First-principles data

Within hybrid DFT (HSE06), Be on Al's site next to Mg on Al's site in wurtzite AlN (P63mc) (charge -1, spin 1/2, about Cs symmetry) is found to have a sum of Al atomic spin populations of 0.00 electrons, a sum of Be atomic spin populations of -0.01 electrons, a sum of Mg atomic spin populations of 0.03 electrons and a sum of N atomic spin populations of 0.97 electrons.